Computed values

Crystal	Space group	Functional	Result
SnMgY	Pnma, #62	DFT-r2SCAN	calculated band gap with SOC 0.00 eV
Na2Be2Si3O9	Pnma	DFT-r2SCAN	electron effective mass along a 0.51 m_0; me* along b 0.52 m_0; effective mass of electrons along the crystallographic c axis 0.53 m_0
RhIn5	I4/mcm	DFT-r2SCAN	average Rh Bader charge -0.91 e; average In Bader charge 0.18 e
AgLa5Te4	Immm, #71	r2SCAN+rVV10	bulk modulus 58 GPa
InNi2Ho2	P4/mbm, #127	DFT-r2SCAN	resistivity–mean free path product along the worst axis 17.9 ×10⁻¹⁶ Ω m²
K2SiH2F4	C2/m, #12	DFT-r2SCAN	principal component of the electric field gradient at the potassium site 0.43 ×10²¹ V/m²; K quadrupolar asymmetry parameter ηQ 0.91; K quadrupolar coupling constant CQ (absolute value) 0.627 MHz; frequency of the uppermost K NQR line 0.354 MHz; principal component of the electric field gradient at the silicon site -9.34 ×10²¹ V/m²; Si quadrupolar asymmetry parameter ηQ 0.03
AuAsTe	Ima2, #46	r2SCAN+rVV10	plasma energy 4.19 eV; rms Fermi velocity ⟨v_F²⟩^(1/2) 7.52 ×10⁵ m/s; ρλ 22.5 ×10⁻¹⁶ Ω m²; minimum plasma energy ħω_p 2.38 eV; ωp,max 4.93 eV; resistivity–mean free path product along the best axis 16.9 ×10⁻¹⁶ Ω m²
Mg4AgAu2	R-3m	DFT-r2SCAN	CIELAB lightness L* 86; CIELAB red-green coordinate a* 8; b* value 2; chroma (C*ab) 8